{"formula": "Hf₃MoIr₂", "sg": "Cmmm, no. 65", "xc": "DFT (PBEsol)", "bulk modulus [GPa]": 212}
{"formula": "ordered In₀.₅Al₀.₂₅Ga₀.₂₅P₀.₅Sb₀.₅", "sg": "Pm, no. 6", "xc": "DFT (PBEsol)", "bulk modulus [GPa]": 58}
{"formula": "ordered CdGe₀.₅Si₀.₅As₂", "sg": "I-42m, no. 121", "xc": "DFT (PBEsol)", "bulk modulus [GPa]": 62}
{"formula": "Pt₃Si₂", "sg": "Cmcm, no. 63", "xc": "PET-OMat-S (machine-learned potential)", "bulk modulus [GPa]": 203}